Q: What does DFT-r2SCAN give for orthorhombic ordered Mg₀.₅Zn₀.₅Te [No. 26] (biaxially strained by +2.4% in the (100) plane)?
A: The atomic volume is 32 A^3/atom.

Task: estimate the DFT-PBEsol result for Ti2CuGe [P4/mmm].
Answer: formation enthalpy -0.4 eV/atom